PBEsol gives Rb2MnHgCl6 (I4/mmm) (remark: not the ground state) a largest spin moment on one atom of 4.282 μB.